According to r²SCAN+rVV10, monoclinic (P21/c) ZrO2 with Gd on 6.25% of the cation sites and compensating vacancies on 1.56% of the O sites (clamped to the polar phase's (001) plane at +3% biaxial strain, in its own lowest orientation, one quasi-random Zr30Gd2O63 cell) has a mean Z* of Gd of 3.97 e, a mean Z* of Zr of 5.26 e and a mean Z* of O of -2.63 e.

At the r²SCAN+rVV10 level, AsEt3 adsorbed on α-cristobalite SiO2(101) with 4.9 single silanols per nm² (molecular adsorption, coverage 0.61 nm⁻²) shows a q$_{ads}$ (Bader, net) of 0.09 e and a change in vacuum level on adsorption of -0.41 eV.

At the G0W0@r²SCAN level, amorphous InGaZnO4 (remark: a learned potential made the glass; larger cells give narrower gaps) shows a calculated band gap including tail states of 2.95 eV.

According to transition-state theory with Eckart tunneling on r²SCAN-D4//ωB97X-D3(BJ), the gas-phase ligand exchange BCl3 + Al(N(CH3)2)3 → BCl2N(CH3)2 + Al(N(CH3)2)2Cl (remark: not checked against measurements; in ωB97M-V at 300 °C it's limited by collisions, so only an upper bound; overstated, as the saddle lies below the reactants; the pair may be trapped as a complex) has a common logarithm of the high-pressure limiting rate coefficient in cm³ molecule⁻¹ s⁻¹ at 100 °C of -9.6, a common logarithm of the high-pressure limiting rate coefficient in cm³ molecule⁻¹ s⁻¹ at 200 °C of -9.5, a common logarithm of the high-pressure limiting rate coefficient in cm³ molecule⁻¹ s⁻¹ at 300 °C of -9.5 and a common logarithm of the high-pressure limiting rate coefficient in cm³ molecule⁻¹ s⁻¹ at 400 °C of -9.4.

According to scalar-relativistic r²SCAN, an isolated H⁰–La⁰ atom pair (b = 0 trajectory on the lowest electronic state found, as a function of relative translational energy) (remark: not checked against measurements; r2SCAN's free La atom has a configuration that isn't the lowest in CCSD(T)) has a minimum interatomic separation R$_{min}$ in a collision at 1 eV of 1.358 Å, a minimum interatomic separation R$_{min}$ in a collision at 3 eV of 1.254 Å, a minimum interatomic separation R$_{min}$ in a collision at 10 eV of 1.051 Å, a minimum interatomic separation R$_{min}$ in a collision at 30 eV of 0.825 Å and a minimum interatomic separation R$_{min}$ in a collision at 100 eV of 0.574 Å.

According to harmonic transition-state theory on optB88-vdW//rev-vdW-DF2, the reaction Ir(EtCp)(cod)* → Ir(cyclo[C(CHCH3)CHCHCHCH])(cod)* + H* on Ir(111) (cod: 1,5-cyclooctadiene) (remark: the same calculation in rev-vdW-DF2 missed its lab check on barriers) has a log₁₀ of the forward rate constant k$_{f}$ (s⁻¹) at 200 °C of 7.4, a log₁₀ of the forward rate constant k$_{f}$ (s⁻¹) at 300 °C of 8.3, a log₁₀ of the forward rate constant k$_{f}$ (s⁻¹) at 400 °C of 9.0, a log10(k$_{rev}$/s⁻¹) at 300 °C, per site at unit coverages of -14.8 and a log₁₀ of the surface reaction probability per collision from the gas phase at 300 °C of 0.0.

At the RPBE//rev-vdW-DF2 level, Ru(10$\bar{1}$1) with adsorbed CN (remark: the same calculation in rev-vdW-DF2 missed its lab check) shows a formation energy (gas-phase references: CH$_{4}$, NH$_{3}$, H$_{2}$) of 1.79 eV.

According to r2SCAN meta-GGA, an O atom (bonded to 1 In, 1 Ga and 2 Zn; 3.00 Å from the defect) at an O vacancy (charge 0; the missing O was bonded to 1 In, 2 Ga and 1 Zn; nearest metals Ga at 1.6 Å, Ga at 1.7 Å, Zn at 1.8 Å, In at 2.8 Å and Ga at 3.2 Å) in amorphous InGaZnO_x (In/Ga/Zn molar ratio 1/3/6) (remark: such values missed their lab check; a learned potential made the glass) has a ¹⁷O QCC (C_Q) of 1.47 MHz and a quadrupolar asymmetry of 0.48.

According to r²SCAN ΔSCF on r²SCAN+rVV10 geometries, a C atom (bonded to 3 H and C) of intact adsorbed butanal on 0.5 ML O(3-fold hollow)/Mo(110)-(2×1) (adsorption density 0.89 nm⁻²) (remark: not checked against measurements; the hole is probably overscreened in this small cell) has a core-level C 1s binding-energy shift (relative to C bonded to 3 H and C in gaseous butanal, after adding the adsorbate-free surface's work function) of -1.09 eV and a final-state (screening) part of the C 1s shift (relative to C bonded to 3 H and C in gaseous butanal, after adding the adsorbate-free surface's work function) of -1.37 eV.

According to CCSD(T)//ωB97X-D3(BJ), the gas-phase dissociation GeMe2Br → GeMe2 + Br (remark: not checked against measurements; a structure keeps a stray imaginary mode) has a bond dissociation energy (BDE) at 0 K of 2.50 eV.

According to HSE06 hybrid DFT, interstitial Zr in diamond cubic Si in Fd-3m (charge +1, spin 3/2, about Td symmetry, nucleus: Si with 4 Si at 2.34 to 2.47 Å and 1 Zr at 2.81 Å, 2.81 Å from the atom with the most spin, mean of 6 alike) (remark: the isotropic part lacks core polarization) has a ²⁹Si A-tensor principal component of least magnitude of 3.80 MHz, an intermediate-magnitude principal value of the ²⁹Si hyperfine tensor of 3.84 MHz and a ²⁹Si HF tensor principal value A$_{ii}$ (largest in magnitude) of -8.68 MHz.

According to B3LYP-D4/C-PCM, the second transition state in the aqueous cleavage of the Si-O bond of Si(OH)3-OSi(OH)3 (a cluster model of SiO2) by HF with acetic acid (3 further explicit waters, etchant at 1 mol/L, its parts already together, associative path; at this point: H transfer) has a silicon–oxygen separation along the bond to the leaving group of 1.899 Å and an abs(ν$_{imag}$) of 537 cm-1.

According to ωB97M-V//ωB97X-D3(BJ), the gas-phase ligand exchange TaCl5 + AlI3 → TaCl4I + AlClI2 (remark: not checked against measurements) has a Δ$_{r}$H(298 K) of 5.1 kJ mol⁻¹, a ΔG$_{r}$ at 1 bar and 100 °C of -2.2 kJ mol⁻¹, a ΔG$_{r}$ at 1 bar and 200 °C of -4.2 kJ mol⁻¹, a ΔG$_{r}$ at 1 bar and 300 °C of -6.2 kJ mol⁻¹ and a ΔG$_{r}$ at 1 bar and 400 °C of -8.2 kJ mol⁻¹.

At the r²SCAN+rVV10 on rev-vdW-DF2 geometries level, an ordered monolayer of the sulfonic acid C6H6O3S (R-SO3H → RSO3* + ½ H2, R = phenyl) on pristine (111) facet of Cu (remark: this kind of calculation missed its lab check) shows a most stable coverage by energy per molecule (among 3.64, 4.55 and 5.21) of 4.55 molecules/nm².

According to scalar-relativistic CCSD(T), an isolated He⁰–Cl⁰ atom pair (CM-frame energies, classical scattering off the repulsive wall of the lowest electronic state found) (remark: not checked against measurements) has a σ$_{MT}$(E = 100 eV) of 1.12 Å², a σ$_{MT}$(E = 300 eV) of 0.536 Å², a σ$_{MT}$(E = 1000 eV) of 0.178 Å² and a σ$_{MT}$(E = 3000 eV) of 0.0514 Å².

According to transition-state theory with Eckart tunneling on CCSD(T)//ωB97X-D3(BJ), the gas-phase formation of ZnHCl and SiHCl$_{3}$ from ZnCl$_{2}$ and SiH$_{2}$Cl$_{2}$ via ligand exchange (remark: not checked against measurements; its basis overbinds saddles with such heavy atoms, so the barrier is probably too low) has a common logarithm of the high-pressure limiting rate coefficient in cm³ molecule⁻¹ s⁻¹ at 100 °C of -25.6, a common logarithm of the high-pressure limiting rate coefficient in cm³ molecule⁻¹ s⁻¹ at 200 °C of -23.1, a common logarithm of the high-pressure limiting rate coefficient in cm³ molecule⁻¹ s⁻¹ at 300 °C of -21.5 and a common logarithm of the high-pressure limiting rate coefficient in cm³ molecule⁻¹ s⁻¹ at 400 °C of -20.3.

At the r2SCAN meta-GGA level, the $\mathrm{Ti_{i}}$ defect in monoclinic hafnium dioxide in P2$_{1}$/c (global-minimum configuration found for each charge state) (remark: not checked against measurements) shows a charge-state +3 relaxation volume, Fermi level pinned to the valence band edge of 7.8 Å^3 and a relaxation volume at charge +3, Fermi level at the bottom of the conduction band of 10.4 Å^3.

At the r²SCAN-D4//ωB97X-D3(BJ) level, the gas-phase addition Ta((CH3)3CN)(N(CH3)2)3 + N2H4 → Ta((CH3)3CNH)(N(CH3)2)3(NH2NH) (remark: not checked against measurements) shows a Δ$_{r}$H(298 K) of -68.8 kJ mol⁻¹.

According to r²SCAN+rVV10, the reaction Hf(OiPr)4 → Hf(OiPr)3* + OiPr* (Hf(OiPr)4 = tetraisopropoxohafnium) at a full inhibitor layer of acetic acid (bound by AcOH → C2H3O2* + ½ H2; 7.4 per nm²), less one molecule per cell, on clean (110) surface of tungsten (1.48 nm² of surface per supercell) (remark: not checked against measurements; the inhibitors move aside, over an unknown barrier) has a ΔE, separated reactants → adsorbed products of 1.39 eV.

According to rev-vdW-DF2, NH$_{2}$(a) → NH(a) + H(a) on the Ni(111) facet has a d(N–H) at the transition state for the bond being cleaved of 1.36 Å, a magnitude of the imaginary frequency at the transition state in the rigid-slab approximation of 1039 cm-1, a q$_{ads}$(TS), net Bader charge of -0.52 e and a ΔE$_{ZPE}$‡ for the forward reaction of -0.21 eV.

According to r²SCAN+rVV10//rev-vdW-DF2, the dissociation step SiN(a) → N(a) + Si(a) on a C54-type TiSi$_{2}$(111) slab terminated by Si (remark: not checked against measurements; the surface itself rearranges) has a ΔE of reaction with adsorbates at infinite separation of -0.05 eV.

At the HSE06 hybrid DFT level, Ni interstitial inside the layer of free-standing monolayer 2H-MoTe$_{2}$ (remark: a charge is only barely stable) shows a favoured charge state q for E$_{F}$ in the middle of the gap of 0.00 e, a highest stable charge state of 1 e and a lowest thermodynamically stable charge state of -1 e.

According to RPBE on rescaled r²SCAN geometries, one Cl atom captured by the Au monovacancy in AuAl$_{2}$ (gold dialuminide) in Fm$\bar{3}$m (Cl coordinated by 8 Al, vacancy formation energy included, Cl referenced to Cl$_{2}$ gas and removed Au to elemental Au) (remark: not checked against measurements; it has a very soft mode at the vacancy, so its vibrations are rough) has a heat of solution with the ZPE correction calculated in r2SCAN of 2.81 eV.

According to r²SCAN + a Boltzmann size-effect model, Ru2Si in Pnma ((010) top surface, current along [100], single crystal with fully diffuse surfaces) (remark: not checked against measurements; its bulk resistivity comes from a calculation that missed its lab check) has a film resistivity ρ at t = 5 nm, T = 295 K of 83.2 uOhm cm, a film resistivity ρ at t = 10 nm, T = 295 K of 69.4 uOhm cm and a film resistivity ρ at t = 20 nm, T = 295 K of 63.0 uOhm cm.

According to r2SCAN meta-GGA, an O atom (bonded to 2 In and 1 Zn at 1.87 to 2.08 Å) in amorphous InGaZnO_x (In/Ga/Zn molar ratio 4/2/3) (quenched structure 2, no defects) (remark: such values missed their lab check; a learned potential made the glass) has a ¹⁷O QCC (C_Q) of 4.74 MHz and a quadrupolar asymmetry of 0.37.

At the r²SCAN+rVV10 on rev-vdW-DF2 geometries level, an ordered monolayer of the alcohol C18H38O (R-OH → RO* + H*, R = octadecyl, H* on a surface anion) on adsorbate-free anatase TiO$_{2}$(101) (packing density 5.17 molecules/nm², 2 per supercell) (remark: not checked against measurements; protons moved, so the layer isn't quite the equation's product) shows a ΔE$_{rxn}$ per molecule (vs uncoated surface + gas, negative if favourable) of -2.57 eV.

At the HSE06 on r²SCAN geometries level, an O atom (bonded to 2 Ga and 1 Zn; 3.55 Å from the defect) at an O vacancy (charge +2; the missing O was bonded to 3 Ga; nearest metals Ga at 2.0 Å, Ga at 2.2 Å, Ga at 2.4 Å, Zn at 3.1 Å and Ga at 3.1 Å) in gallium zinc oxide (amorphous, 2 Ga per 1 Zn) (remark: such values missed their lab check; a learned potential made the glass) shows a ¹⁷O QCC (C_Q) of 6.17 MHz.

According to r²SCAN+rVV10, the reaction Hhfac → hfac* + H* (by O-H scission, with the H going to the surface's N; Hhfac = hexafluoroacetylacetone (enol)) on bare TiN(100) (1.16 nm² cell) has a QTAIM charge of the reacting Ti atom at the transition state of 1.92 e, a QTAIM charge of the reacting N atom at the transition state of -1.74 e, a QTAIM charge of the reacting O atom at the transition state of -1.17 e and a QTAIM charge of the reacting H atom at the transition state of 0.54 e.

At the PBEsol + defect scattering theory level, the $\mathrm{Cl_{i}}$ defect in IrAl in Pm$\bar{3}$m (remark: not checked against measurements; may not be converged with the cell's size; spin-orbit coupling would change it) shows a dilute-limit defect resistivity per at.% of 28.8 μΩ cm per at.%.

At the rev-vdW-DF2 level, solid Ir(C6H8)(C5H4Me) (C6H8 has SMILES C1=CCCC=C1) (molecular crystal in the P21/c structure, primitive cell of 4 formula units) (remark: this method missed its lab check on differences between like compounds) shows a zero-point energy difference (gas − solid) of -4.2 kJ mol⁻¹.

At the GGA-PBEsol level, Ru-substituting P at the [001] symmetric tilt Σ5 (310) grain boundary in CsCl-type RuAl (area per solute atom of 0.84 nm²) (remark: not checked against measurements) shows a Δ(2γ_int) per solute atom in the Rice-Wang model, solute at its most stable site on either fracture surface (negative = embrittling) of -1.64 eV.

According to rev-vdW-DF2, an Ab Bc-stacked BN bilayer at 0° twist (P = 1 GPa along the layer normal, ABC notation starting at the bottom, uppercase for anion sites) (remark: not checked against measurements) has an electrostatic potential jump from the vacuum below to the vacuum above of 164.9 mV, a rigid-layer shear mode frequency of 39.7 cm-1, an out-of-plane rigid-layer mode frequency of 100.5 cm-1 and a ΔV (electrostatic potential averaged over atomic sites, top layer − bottom layer) of 160.0 mV.